First-principles data

HSE gives MgFe$_4$(PO$_4$)$_4$ (P1, #1) a calculated E$_g$ (direct) of 1.97 eV.
HSE gives CuAsBrCl6 (P1) a calculated E$_g$ (direct) of 2.32 eV.
HSE gives Li$_{11}$Nb$_{12}$O$_{36}$ (P1, #1) a calculated E$_g$ (direct) of 2.54 eV.
HSE predicts that Bi$_2$FeF$_{11}$ (Ibam, #72) has a calculated E$_g$ (direct) of 0.28 eV.
HSE predicts that C$_{10}$H$_{18}$CaCl$_2$N$_2$O$_4$ (P2$_1$/c, #14) has a calculated E$_g$ (direct) of 6.69 eV and a calculated E$_{gap}$ with SO coupling of 6.67 eV.
HSE gives Ca$_2$MnTe$_3$ (Cmcm, #63) a calculated E$_g$ (direct) of 2.40 eV and a calculated E$_{gap}$ with SO coupling of 2.00 eV.
r2SCAN+rVV10 gives K$_6$AtCl$_5$ (C2/m, #12) a calculated E$_g$ (direct) of 4.59 eV, a calculated E$_{gap}$ with SO coupling of 3.93 eV and a calculated direct gap E$_g$,dir with spin-orbit coupling included of 3.93 eV.
HSE predicts that CsK$_2$Ho(PO$_4$)$_2$ (P-3m1, #164) (remark: 4f levels left out) has a calculated E$_g$ (direct) of 6.95 eV.
HSE predicts that Mn(NO3)2 (Pa-3) has a calculated E$_g$ (direct) of 4.43 eV.
HSE gives Na2SrVCl6 (R3) a calculated E$_g$ (direct) of 4.44 eV.
HSE gives C$_{14}$H$_{15}$ClN$_2$OPd (P-1, #2) a calculated E$_g$ (direct) of 3.58 eV and a calculated E$_{gap}$ with SO coupling of 3.56 eV.
r2SCAN+U predicts that Ac$_2$CoMnO$_6$ (Fm-3m, #225) has a calculated E$_g$ (direct) of 2.09 eV and a calculated E$_{gap}$ with SO coupling of 1.23 eV.
HSE gives C12H22N4O2 (Fdd2) a calculated E$_g$ (direct) of 4.04 eV and a calculated E$_{gap}$ with SO coupling of 4.01 eV.
HSE gives KBaMoF$_6$ (P-31c, #163) a calculated E$_g$ (direct) of 4.38 eV.
r²SCAN predicts that SrEuTiO$_4$ (I4mm, #107) has a calculated E$_g$ (direct) of 0.19 eV.
HSE gives C$_{16}$H$_{14}$Br$_2$N$_2$ (P2$_1$/c, #14) a calculated E$_g$ (direct) of 4.06 eV and a calculated E$_{gap}$ with SO coupling of 4.05 eV.
HSE gives CsLaIn$_2$Br$_6$ (R3, #146) a calculated E$_g$ (direct) of 4.03 eV and a calculated E$_{gap}$ with SO coupling of 3.72 eV.
HSE predicts that Cs$_4$AuICl$_2$ (I4/mmm, #139) has a calculated E$_g$ (direct) of 3.91 eV, a calculated E$_{gap}$ with SO coupling of 3.68 eV and a calculated direct gap E$_g$,dir with spin-orbit coupling included of 3.68 eV.
HSE gives SrCuCr$_2$O$_8$ (P-1, #2) a calculated E$_g$ (direct) of 3.16 eV.
HSE predicts that Rb3CuS2 (R-3c) has a calculated E$_g$ (direct) of 3.12 eV and a calculated E$_{gap}$ with SO coupling of 3.08 eV.
HSE predicts that CaHPO$_3$·H$_2$O (P2$_1$/c, #14) has a calculated E$_g$ (direct) of 8.13 eV and a calculated E$_{gap}$ with SO coupling of 8.11 eV.
r2SCAN+rVV10 predicts that C$_{11}$H$_{15}$NO (P-1, #2) has a calculated E$_g$ (direct) of 4.23 eV.
HSE gives C$_{26}$H$_{32}$Cl$_2$MnN$_4$O$_2$ (P-1, #2) a calculated E$_g$ (direct) of 4.01 eV.
HSE predicts that Ca3Si2O7 (Ima2) has a calculated E$_g$ (direct) of 6.49 eV and a calculated E$_{gap}$ with SO coupling of 6.42 eV.